[r2SCAN+D3(BJ)] PtSeTe (space group C2/m), +0.75% shear, axes [010] and [001]: lowest optical phonon at the zone centre (negative if imaginary) = 76.34 cm⁻¹
[r²SCAN] ordered Sr0.5Ba0.5O2 (space group C2), same cell size and shape as SrCaO4 (remark: doubtful): mean distance to the nearest neighbour = 1.754 Å
[r²SCAN] Sn2Si3C4Ge (space group R3m) (remark: without LO-TO splitting): highest zone-center phonon = 813 cm⁻¹
[HSE06] InAl3AsPSb2 (space group Cm): calculated band gap = 1.18 eV
[r2SCAN+D3(BJ)] CuGa2AsSeS (space group C2221): hole mass (harmonic mean over directions) = 0.213 m_e, energy of mixing from CuGa2AsSe2 and CuGa2AsS2 in the I-4m2 structure = -0.781 meV/atom
[optB88-vdW] TaIrGe (space group P-6m2), same cell size and shape as HfIrGe: density of states within about 0.2 eV of the Fermi level = 0.278 states/eV per atom, mean Fermi velocity = 3.906 10⁵ m/s
[Stillinger-Weber (force field)] CdHg3ZnS5 (space group Imm2), under 2 GPa: volume = 23.3 Å³ per atom
[HISS] GeCu2O4 (space group Fddd): calculated band gap = 4.34 eV
[WC] BaCu4P2 (space group Cmmm): density of states within about 0.2 eV of the Fermi level = 0.365 states/eV per atom
[PBEsol+U] LiAg3TiS4 (space group P-43m): static dielectric constant = 18.7
[PBEsol] ZnSnAsSb (space group I212121): volume = 27.9 Å³ per atom
[PBEsol] ordered Cd0.75Zn0.25Se (space group P-4m2) (remark: doubtful): mean lattice thermal conductivity at 300 K = 5.357 W/(m K), lattice thermal conductivity across the c axis at 300 K = 5.557 W/(m K), lattice thermal conductivity along the c axis at 300 K = 4.957 W/(m K), mean lattice thermal conductivity at 300 K with a single isotope of each element = 5.462 W/(m K)
[PBEsol] Li2CdSiSe4 (space group I-4) (remark: without LO-TO splitting): highest zone-center phonon = 407 cm⁻¹
[PBEsol] Zr2Ti2Pd3PtSi4 (space group Fmm2) (remark: doubtful): mean electronic relative permittivity = 19.11, long-wavelength refractive index (mean over directions) = 4.371
[HSE06] PbZnCd2Se2Te2 (space group Cm): calculated band gap = 1.63 eV
[r²SCAN] CsSrH2F (space group P4/mmm), on the lattice of CsCaH2F (remark: without LO-TO splitting): highest zone-center phonon = 1312 cm⁻¹
[PBEsol] Au2SiSb (space group R-3m), same cell size and shape as Au2GeSb: resistivity from phonons at 300 K (in the basal plane) = 18.42 μΩ cm, resistivity from phonons at 300 K (along c) = 24.51 μΩ cm, electron-phonon coupling constant λ = 1.118, electrons' mean free path at 300 K = 4.844 nm
[PBEsol] SrGeF6 (space group Fm-3m): bulk modulus = 54 GPa
[PET-MAD-S 1.6 (machine-learned potential)] Nb3Mo2Rh (space group P4/mmm): volume = 16.5 Å³ per atom
[PET-OMat-S (machine-learned potential)] Ta2NbWC3 (space group R3m): bulk modulus = 275 GPa
[r2SCAN+rVV10] Pb5SnTe6 (space group P-3m1) (remark: doubtful: it includes the strain energy of another functional's geometry): formation energy = -0.47 eV per atom
[OFR2] Ti6InSn2 (space group P-62m): density of states within about 0.2 eV of the Fermi level = 0.785 states/eV per atom
[PBEsol] GaAl5P6 (space group P-4m2), under 3 GPa: lowest optical phonon at the zone centre (negative if imaginary) = 75.71 cm⁻¹, mean lattice thermal conductivity at 300 K = 42.01 W/(m K), lattice thermal conductivity across the c axis at 300 K = 47.19 W/(m K), lattice thermal conductivity along the c axis at 300 K = 31.63 W/(m K), mean lattice thermal conductivity at 300 K with a single isotope of each element = 42.46 W/(m K)
[r²SCAN] OsRuFe2P8 (space group C2/m), uniaxially strained by +1% along [001]: lowest optical phonon at the zone centre (negative if imaginary) = 126.7 cm⁻¹